{"compound": "complexed product pair [SiCl₂(NH₂)(CH₂CH₂CH₃)···SiCl(NH₂)₃] from the reaction of SiCl₃(CH₂CH₂CH₃) with Si(NH₂)₄ in the gas phase", "system": "singlet; second reactant: a molecular model of an amino group; surface modeled: silicon nitride", "method": "PW6B95-D3(BJ)//ωB97X-D3(BJ)", "remark": "not checked against measurements", "enthalpy change from the free reactants at 298 K [kJ mol⁻¹]": -42.0}
{"compound": "product complex of the gas-phase reaction Si(CH3)3(N(CH3)2) + Si(NH2)(OSiH3)3 → Si(CH3)3(NHSi(OSiH3)3) + HN(CH3)2", "system": "singlet; second reactant: a molecular model of an amino group on oxide; surface modeled: silicon oxynitride", "method": "PW6B95-D3(BJ)//ωB97X-D3(BJ)", "remark": "not checked against measurements", "enthalpy change from the free reactants at 298 K [kJ mol⁻¹]": -56.0}
{"compound": "product complex for the gas-phase ligand-exchange reaction IrF₆ + SiCl₄ → IrClF₅ + SiCl₃F", "system": "quartet spin state", "method": "r2SCAN-D4//ωB97X-D3(BJ)", "remark": "not checked against measurements; strong spin-orbit coupling is left out", "enthalpy change from the free reactants at 298 K [kJ mol⁻¹]": -95.9}
{"compound": "intermediate of the gas-phase ligand exchange Ir(acac)(CO)2 + AlCl3 → IrCl(CO)2 + Al(acac)Cl2", "system": "singlet, with both the old and the new bonds; acac: acetylacetonate", "method": "ωB97M-V//ωB97X-D3(BJ)", "remark": "not checked against measurements", "enthalpy change from the free reactants at 298 K [kJ mol⁻¹]": -135.2}
{"compound": "product complex of the gas-phase ligand exchange TaCl5 + Al(N(CH3)2)3 → Ta(N(CH3)2)Cl4 + Al(N(CH3)2)2Cl", "system": "spin singlet", "method": "PBE0-D3(BJ)//ωB97X-D3(BJ)", "remark": "not checked against measurements", "enthalpy change from the free reactants at 298 K [kJ mol⁻¹]": -220.7}
{"compound": "pre-reactive complex for the protonolysis reaction SiH₂Cl₂ + HN(CH₃)₂ → SiHCl₂N(CH₃)₂ + H₂ in the gas phase", "system": "spin singlet", "method": "r2SCAN-D4//ωB97X-D3(BJ)", "remark": "not checked against measurements", "enthalpy change from the free reactants at 298 K [kJ mol⁻¹]": -36.7}
{"compound": "the product complex of the gas-phase reaction WCl5 + Si(NH2)3 → WCl4 + SiCl(NH2)3", "system": "triplet; second reactant: a molecular model of a K centre, which is a threefold Si with an unpaired electron; surface modeled: silicon nitride", "method": "PBE0-D3(BJ)//ωB97X-D3(BJ)", "remark": "not checked against measurements; strong spin-orbit coupling is left out", "enthalpy change from the free reactants at 298 K [kJ mol⁻¹]": -340.1}
{"compound": "product complex of the gas-phase protolysis IrCp(CO)2 + CH3OH → Ir(CH3O)(CO)2 + CpH", "system": "spin singlet", "method": "PW6B95-D3(BJ)//ωB97X-D3(BJ)", "remark": "not checked against measurements", "enthalpy change from the free reactants at 298 K [kJ mol⁻¹]": 65.5}
{"compound": "reactant complex of the gas-phase reaction MoO2Br2 + Si(NH2)(OSiH3)3 → MoO2(NHSi(OSiH3)3)Br + HBr", "system": "singlet; second reactant: a molecular model of an amino group on oxide; surface modeled: silicon oxynitride", "method": "PW6B95-D3(BJ)//ωB97X-D3(BJ)", "remark": "not checked against measurements", "enthalpy change from the free reactants at 298 K [kJ mol⁻¹]": -88.8}
{"compound": "pre-reaction complex of the gas-phase insertion InCl₃ + SiCl₂ → In(SiCl₃)Cl₂", "system": "spin singlet", "method": "r2SCAN-D4//ωB97X-D3(BJ)", "remark": "not checked against measurements", "enthalpy change from the free reactants at 298 K [kJ mol⁻¹]": -80.0}
{"compound": "reactant complex of the gas-phase reaction MoOF4 + cyclo[NHSiH2NHSiH2] → MoO(cyclo[NSiH2NHSiH2])F3 + HF", "system": "singlet; second reactant: a molecular model of a silazane ring of two Si; surface modeled: silicon nitride", "method": "PW6B95-D3(BJ)//ωB97X-D3(BJ)", "remark": "not checked against measurements; a structure keeps a stray imaginary mode", "enthalpy change from the free reactants at 298 K [kJ mol⁻¹]": -77.4}
{"compound": "ligand-exchange intermediate for ScBr₃(g) + AlI₃(g) → ScBr₂I(g) + AlBrI₂(g)", "system": "spin singlet, original and newly formed bonds coexisting", "method": "ωB97M-V//ωB97X-D3(BJ)", "remark": "not checked against measurements", "enthalpy change from the free reactants at 298 K [kJ mol⁻¹]": -144.3}
{"compound": "the reactant complex of the gas-phase reaction WCl5 + SiF(OH)(OSiH3)2 → W(OSiF(OSiH3)2)Cl4 + HCl", "system": "doublet; second reactant: a molecular model of a silanol beside a fluoride; surface modeled: silica", "method": "ωB97M-V//ωB97X-D3(BJ)", "remark": "not checked against measurements; strong spin-orbit coupling is left out", "enthalpy change from the free reactants at 298 K [kJ mol⁻¹]": -80.4}
{"compound": "initial adduct of MoCl₅ with Si(OH)₂(OSiH₃)₂ in their gas-phase reaction to form Mo(OSi(OH)(OSiH₃)₂)Cl₄ and HCl", "system": "doublet; second reactant: a molecular model of a geminal silanol; surface modeled: silica", "method": "PBE0-D3(BJ)//ωB97X-D3(BJ)", "remark": "not checked against measurements", "enthalpy change from the free reactants at 298 K [kJ mol⁻¹]": -69.6}
{"compound": "the reactant complex of the gas-phase protolysis Al(N(CH3)2)3 + CH3OH → Al(N(CH3)2)2(CH3O) + HN(CH3)2", "system": "singlet", "method": "PBE0-D3(BJ)//ωB97X-D3(BJ)", "remark": "not checked against measurements", "enthalpy change from the free reactants at 298 K [kJ mol⁻¹]": -66.3}
{"compound": "encounter complex for gas-phase conversion of MoBr₄ and AlH(CH₃)₂ into MoHBr₃ and Al(CH₃)₂Br by ligand exchange", "system": "triplet state", "method": "r2SCAN-D4//ωB97X-D3(BJ)", "remark": "not checked against measurements", "enthalpy change from the free reactants at 298 K [kJ mol⁻¹]": -35.2}
{"compound": "reactant complex of the gas-phase abstraction Pt(MeCp)(CH3)3 + OH → Pt(MeCp)(CH2)(CH3)2 + H2O", "system": "multiplicity = 2", "method": "r2SCAN-D4//ωB97X-D3(BJ)", "remark": "not checked against measurements", "enthalpy change from the free reactants at 298 K [kJ mol⁻¹]": -25.5}
{"compound": "pre-reaction complex of the gas-phase insertion PtCl₂(CO)₂ + SiCl₂ → Pt(SiCl₃)Cl(CO)₂", "system": "spin singlet", "method": "PBE0-D3(BJ)//ωB97X-D3(BJ)", "remark": "not checked against measurements", "enthalpy change from the free reactants at 298 K [kJ mol⁻¹]": -38.7}
{"compound": "ligand-exchange intermediate for NbBr₅(g) + Al(CH₃)₃(g) → Nb(CH₃)Br₄(g) + Al(CH₃)₂Br(g)", "system": "spin singlet, original and newly formed bonds coexisting", "method": "r2SCAN-D4//ωB97X-D3(BJ)", "remark": "not checked against measurements", "enthalpy change from the free reactants at 298 K [kJ mol⁻¹]": -63.4}
{"compound": "an intermediate of the gas-phase ligand exchange RhCl(CO)2 + Al(CH3)3 → Rh(CH3)(CO)2 + Al(CH3)2Cl", "system": "singlet, with both the old and the new bonds", "method": "PBE0-D3(BJ)//ωB97X-D3(BJ)", "remark": "not checked against measurements", "enthalpy change from the free reactants at 298 K [kJ mol⁻¹]": -167.7}
{"compound": "prereaction complex for gas-phase formation of MoO(OSi(OSiH₃)₃)Cl₃ and CH₃Cl from MoOCl₄ and Si(OCH₃)(OSiH₃)₃", "system": "singlet; second reactant: a molecular model of a methoxy group; surface modeled: silica", "method": "ωB97M-V//ωB97X-D3(BJ)", "remark": "not checked against measurements", "enthalpy change from the free reactants at 298 K [kJ mol⁻¹]": -64.0}
{"compound": "the reactant complex of the gas-phase ligand exchange Pt(acac)2 + Zn(C2H5)2 → Pt(C2H5)(acac) + Zn(C2H5)(acac)", "system": "singlet; acac: acetylacetonate", "method": "PW6B95-D3(BJ)//ωB97X-D3(BJ)", "remark": "not checked against measurements", "enthalpy change from the free reactants at 298 K [kJ mol⁻¹]": -53.4}
{"compound": "reactant complex (RC) for the abstraction WF₆(g) + SiCl₃(g) → WF₅(g) + SiCl₃F(g)", "system": "multiplicity = 2", "method": "PBE0-D3(BJ)//ωB97X-D3(BJ)", "remark": "not checked against measurements; strong spin-orbit coupling is left out", "enthalpy change from the free reactants at 298 K [kJ mol⁻¹]": -6.0}
{"compound": "the reactant complex of the gas-phase reaction SiCl3(CH2CH2CH3) + Si(OOH)(OSiH3)3 → Si(OSiH3)3(OOSiCl2(CH2CH2CH3)) + HCl", "system": "singlet; second reactant: a molecular model of a hydroperoxide; surface modeled: silica", "method": "PW6B95-D3(BJ)//ωB97X-D3(BJ)", "remark": "not checked against measurements", "enthalpy change from the free reactants at 298 K [kJ mol⁻¹]": -29.1}